First-principles data

[RPBE] HBr adsorption complex on clean Ru(0001), intact molecule, surface coverage 0.99 nm^-2 (remark: at best metastable, as a reacted form is lower in r2SCAN+rVV10): shortest Br-Ru bond length between adsorbate and surface = 2.78 angstrom
[one-shot HSE06 on r2SCAN+rVV10 orbitals and geometries] free-standing (1̄11) slab of monoclinic (P21/c) Hf₀.₅Zr₀.₅O₂ with 6 cation layers, Hf and Zr in alternate planes, bare, doped with 2 Y for Hf and 1 O vacancy per 44 Å² cell, dopants in the middle layers (remark: not checked against measurements): solution energy relative to bixbyite Y₂O₃ and monoclinic HfO₂ = 0.728 eV per Y
[PBEsol ΔSCF on r2SCAN+rVV10 geometries] TMS-functionalized α-cristobalite SiO₂(101) with 2.4 O-TMS and 2.4 OH per nm², surface Si atom (bonded to O and 2 C, and to O of the adsorbate; 1.3 Å below the adsorbate-free surface's top heavy atom) beside reacted MeCHO (turned into C3H7O (with CH3 from the slab, on Si)), adsorbed at an areal density of 0.61/nm² (remark: its lab check passed, but had no case like this; one of several forms of this termination; other products may be lower): Si 2p3/2 core-level binding energy (CLBE, from the surface's pre-adsorption vacuum level, aligned to one measured peak) = 106.43 eV, ΔE_B(Si 2p3/2) relative to the substrate line = -1.16 eV
[scalar-relativistic MP2] single gas-phase pair of neutral Tc and Ru atoms, lowest-lying state found, unrestricted orbitals (remark: less sure, as one determinant describes the pair poorly; unlike r2SCAN's): N↑ − N↓ at 2 Å separation = 1